Q: What does derived from diffusion Monte Carlo on cohesion (with LDA's fixed nodes) and from the RPA on formation and cohesion (on r2SCAN's orbitals) give for C₄H₄N₂ (Pnnm, #58)?
A: The cohesive energy missed by the RPA is 0.29 eV atom⁻¹.

Task: estimate the derived from diffusion Monte Carlo on cohesion (with LDA's fixed nodes) and from the RPA on formation and cohesion (on r2SCAN's orbitals) result for CaC₂ (I4/mmm, #139).
Answer: cohesive energy missed by the RPA 0.40 eV atom⁻¹

Q: What does derived from diffusion Monte Carlo on cohesion (with LDA's fixed nodes) and from the RPA on formation and cohesion (on r2SCAN's orbitals) give for AlN (F-43m)?
A: The cohesive energy missed by the RPA is 0.19 eV atom⁻¹.

Q: What does derived from diffusion Monte Carlo on cohesion (with LDA's fixed nodes) and from the RPA on formation and cohesion (on r2SCAN's orbitals) give for As₂S₅ (Fdd2, #43)?
A: The cohesive energy missed by the RPA is 0.11 eV atom⁻¹.

Q: What does derived from diffusion Monte Carlo on cohesion (with LDA's fixed nodes) and from the RPA on formation and cohesion (on r2SCAN's orbitals) give for Al₅P₃Se₃ (Pmm2, #25)?
A: The cohesive energy missed by the RPA is 0.15 eV atom⁻¹.

Task: estimate the derived from diffusion Monte Carlo on cohesion (with LDA's fixed nodes) and from the RPA on formation and cohesion (on r2SCAN's orbitals) result for Be₂TeSe (R3m, #160).
Answer: cohesive energy missed by the RPA 0.13 eV atom⁻¹

Task: estimate the derived from diffusion Monte Carlo on cohesion (with LDA's fixed nodes) and from the RPA on formation and cohesion (on r2SCAN's orbitals) result for alpha-SrAl₂O₄.
Answer: cohesive energy missed by the RPA 0.24 eV atom⁻¹

Task: estimate the derived from diffusion Monte Carlo on cohesion (with LDA's fixed nodes) and from the RPA on formation and cohesion (on r2SCAN's orbitals) result for Sr₂AsI (R3̄m, #166).
Answer: cohesive energy missed by the RPA 0.21 eV atom⁻¹

Task: estimate the derived from diffusion Monte Carlo on cohesion (with LDA's fixed nodes) and from the RPA on formation and cohesion (on r2SCAN's orbitals) result for SrAlSiN₃ (P2₁, #4).
Answer: cohesive energy missed by the RPA 0.19 eV atom⁻¹

Q: What does derived from diffusion Monte Carlo on cohesion (with LDA's fixed nodes) and from the RPA on formation and cohesion (on r2SCAN's orbitals) give for BaCa₂MgSi₂O₈ (P3̄, #147)?
A: The cohesive energy missed by the RPA is 0.24 eV atom⁻¹.

Task: estimate the derived from diffusion Monte Carlo on cohesion (with LDA's fixed nodes) and from the RPA on formation and cohesion (on r2SCAN's orbitals) result for LiCaN (Pnma, #62).
Answer: cohesive energy missed by the RPA 0.16 eV atom⁻¹

Q: What does derived from diffusion Monte Carlo on cohesion (with LDA's fixed nodes) and from the RPA on formation and cohesion (on r2SCAN's orbitals) give for NaCl-type SrO?
A: The cohesive energy missed by the RPA is 0.20 eV atom⁻¹.